VNiSi [Pnma, no. 62], under biaxial strain of -3% in the (010) plane, other dimensions fixed by r²SCAN -> average nearest-neighbor distance 2.282 Å, shortest Si–neighbor distance in the first coordination shell 2.202 Å, distance from silicon to the furthest atom in its first coordination sphere 2.505 Å
HfTiTa2Si8 [P2, no. 3] by r²SCAN -> shortest Ta–neighbor distance in the first coordination shell 2.602 Å, distance from tantalum to the furthest atom in its first coordination sphere 3.252 Å
N [P-1], at 3 GPa by rev-vdW-DF2 -> unit cell dimension a 3.488 Å, b lattice parameter 3.537 Å, unit cell dimension c 4.926 Å, density ρ 1.547 g cm⁻³, average nearest-neighbor distance 1.107 Å, shortest N–neighbor distance in the first coordination shell 1.107 Å; vs experiment: N2 (solid, Pa-3) at ambient pressure: density 1.026 g/cm³ (solid, low temperature)
Cs2LiIrO6 [Fm-3m, no. 225] by GGA-PBEsol (remark: without LO-TO splitting) -> highest optical phonon frequency at Γ 736 1/cm
MnFe2Ni8 [C2/m, no. 12] by LDA (remark: doubtful: it includes the strain energy of another functional's geometry) -> E_form 0.0 eV/atom
MnNi2Mg3 [P4/mmm, no. 123] by LDA (remark: not the ground state) -> net spin moment 0.0 μB per atom
Ca3MnN3 [Cmcm] by GGA-PBEsol (remark: not the ground state) -> average volume per atom 15 Å3/atom
HfMnC [P-62m, no. 189], under biaxial strain of -2.4% in the (0001) plane, other dimensions fixed by r²SCAN -> DOS within ~0.2 eV of EF 0.493 states/eV per atom, strain energy per atom 29.33 meV atom⁻¹, average in-plane normal stress (+ tensile, − compressive) -18.48 GPa
NOClF4 [I4cm], at 1 GPa by HSE06+D3 -> unit cell dimension a 6.028 Å, unit cell dimension c 10.54 Å, density ρ 2.452 g cm⁻³, average nearest-neighbor distance 1.576 Å
LiAg2PCl6 [R3] by HSE06+D3 -> average volume per atom 33 Å3/atom
MnCo2Ni9 [P4/mmm, no. 123] by optB88-vdW -> net spin moment 1.0 μB per atom
Y3TaO7 [Cmcm, no. 63], +6.75% shear, axes [001] and [100] by HSE12s -> calculated band gap 5.2 eV
V3WTi2C6 [P-3m1, no. 164] by HSE06 -> average volume per atom 9 Å3/atom
PtRhNiAl3 [P4mm, no. 99] by HISS -> calculated band gap 0.0 eV
NiCdF6 [R-3] by GGA-PBEsol -> average volume per atom 12 Å3/atom
LuGe3 [Cmcm], on the lattice of TiGe3 by HSE06 -> DOS within ~0.2 eV of EF 0.249 states/eV per atom